the aqueous cleavage of the Ge-H bond of GeH2(GeH3)-H (a cluster model of germanium) by NH2O⁻, 3 further explicit waters, etchant at 1 mol/L, associative path / LC-ωPBE-D3(BJ)/SMD//B3LYP-D4 (remark: this method missed its lab check; the change with temperature is unreliable; ωB97M-V's barriers for Ge and SiGe are far above those from measured etch rates) / log₁₀(k_TST/s⁻¹) per bond (80 °C, [etchant] = 1 M) -7.3
rupture of the Si–N linkage of Si(OH)3–NHSiH3 (a molecular model of silicon nitride) by H3PO4 and H3O⁺ acting together in water, 3 further explicit waters, etchant at 1 mol/L, its parts already together, associative path / ωB97M-V/C-PCM//B3LYP-D4 (remark: this method missed its lab check; the change with temperature is unreliable; ωB97M-V's Si-N barriers are far below those from measured etch rates) / log10 k (Eyring, per bond, k in s⁻¹, 80 °C, 1 M preassociated etchant) 4.5 / log10 k (Eyring, per bond, k in s⁻¹, 160 °C, 1 M preassociated etchant) 4.0
aqueous-phase Ti–N bond scission by F⁻ in the model cluster TiF3-NH2 for the oxidised surface of titanium nitride, 3 further explicit waters, etchant at 1 mol/L, a path on which the metal first binds the new group / LC-ωPBE-D3(BJ)/SMD//B3LYP-D4 (remark: this method missed its lab check; the change with temperature is unreliable; the metal has fewer neighbors than in many solids, so may react far more easily than its film; the metal may hold too few waters; ωB97M-V's barriers on metals are below measured ones) / log₁₀(k_TST/s⁻¹) per bond (80 °C, [etchant] = 1 M) 6.8
aqueous Ge–Ge hydrolysis of the germanium model cluster GeH2(GeH3)–GeH3, 6 further explicit waters, in pure water, direct path with no adduct / ωB97M-V/C-PCM//B3LYP-D4 (remark: this method missed its lab check; the change with temperature is unreliable; rough, as its top isn't a saddle; ωB97M-V's barriers for Ge and SiGe are far above those from measured etch rates) / decadic logarithm of the Eyring–Polanyi rate per bond in s⁻¹ at 80 °C in neat water -14.8 / decadic logarithm of the Eyring–Polanyi rate per bond in s⁻¹ at 160 °C in neat water -11.3
aqueous-phase oxidation of SiHF-Si at its Si-Si bond (edge site, H-passivated Si10 cluster, (100) model) by H2O2 with HF, 3 further explicit waters, etchant at 1 mol/L, its parts already together, multistep oxidation / LC-ωPBE-D3(BJ)/SMD//B3LYP-D4 (remark: this method missed its lab check; the change with temperature is unreliable) / log10 k (Eyring, per bond, k in s⁻¹, 80 °C, 1 M preassociated etchant) -1.2
Y–O bond cleavage in Y(OH)F(H2O)-OY(OH)2(H2O) (a cluster model of Y2O3) by HF together with H3O⁺ in aqueous solution, 3 further explicit waters, etchant at 1 mol/L, its parts already together, a path on which the metal first binds the new group / LC-ωPBE-D3(BJ)/SMD//B3LYP-D4 (remark: this method missed its lab check; the change with temperature is unreliable; the metal has fewer neighbors than in many solids, so may react far more easily than its film; the metal may hold too few waters; ωB97M-V's barriers on metals are below measured ones; forms with a further bridge, which can be much lower, were left out) / log10 k (Eyring, per bond, k in s⁻¹, 80 °C, 1 M preassociated etchant) 6.6
aqueous oxidation of the Ge-Ge bond of Ge(OGeH3)2(GeH3)-GeH3 (a cluster model of germanium under its native oxide) by peracetic acid, 3 further explicit waters, etchant at 1 mol/L, multistep oxidation / PBE0-D3(BJ)/SMD//B3LYP-D4 (remark: this method missed its lab check; the change with temperature is unreliable; ωB97M-V's barriers for Ge and SiGe are far above those from measured etch rates) / log₁₀(k_TST/s⁻¹) per bond (80 °C, [etchant] = 1 M) -1.6
water-induced splitting of the Si–N linkage of SiF3-N(SiH3)2 (a molecular model of silicon nitride) in aqueous media, 6 further explicit waters, in pure water, associative path / ωB97M-V/C-PCM//B3LYP-D4 (remark: this method missed its lab check; the change with temperature is unreliable; the vibrations don't confirm a saddle; ωB97M-V's Si-N barriers are far below those from measured etch rates) / decadic logarithm of the Eyring–Polanyi rate per bond in s⁻¹ at 80 °C in neat water 6.1 / decadic logarithm of the Eyring–Polanyi rate per bond in s⁻¹ at 160 °C in neat water 5.7
aqueous cleavage of the Si-O bond of Si(CH3)2-O in the ring Si(CH3)2O(SiH2O)2 (a cluster model of a low-k organosilicate) by H3PO4, 3 further explicit waters, etchant at 1 mol/L, direct path with no adduct / PBE0-D3(BJ)/SMD//B3LYP-D4 (remark: this method missed its lab check; the change with temperature is unreliable) / log₁₀(k_TST/s⁻¹) per bond (80 °C, [etchant] = 1 M) -3.4 / log₁₀(k_TST/s⁻¹) per bond (160 °C, [etchant] = 1 M) -2.3
the aqueous cleavage of the Ge-Ge bond of GeH2-Ge on an edge of a ten-atom cage cut from germanium and capped with H, as on a (100) face (a cluster model of germanium) by OH⁻, 3 further explicit waters, etchant at 1 mol/L, direct path with no adduct / LC-ωPBE-D3(BJ)/SMD//B3LYP-D4 (remark: this method missed its lab check; the change with temperature is unreliable; ωB97M-V's barriers for Ge and SiGe are far above those from measured etch rates) / log₁₀(k_TST/s⁻¹) per bond (80 °C, [etchant] = 1 M) -7.7
the aqueous cleavage of the Si-O bond of Si(OH)3-OSn(OH)3 (a cluster model of a silicate of Sn) by water, 3 further explicit waters, in pure water, associative path / LC-ωPBE-D3(BJ)/SMD//B3LYP-D4 (remark: this method missed its lab check; the change with temperature is unreliable; the metal has fewer neighbors than in many solids, so may react far more easily than its film; the metal may hold too few waters; forms with a further bridge, which can be much lower, were left out) / decadic logarithm of the Eyring–Polanyi rate per bond in s⁻¹ at 80 °C in neat water 3.9 / decadic logarithm of the Eyring–Polanyi rate per bond in s⁻¹ at 160 °C in neat water 5.6
the aqueous cleavage of the Si-O bond of Si(OSiH3)(CH3)2-OSiH3 (a cluster model of a low-k organosilicate) by H2PO4⁻, 3 further explicit waters, etchant at 1 mol/L, associative path / r2SCAN-D4/SMD//B3LYP-D4 (remark: this method missed its lab check; the change with temperature is unreliable) / log₁₀(k_TST/s⁻¹) per bond (80 °C, [etchant] = 1 M) -0.6 / log₁₀(k_TST/s⁻¹) per bond (160 °C, [etchant] = 1 M) 0.0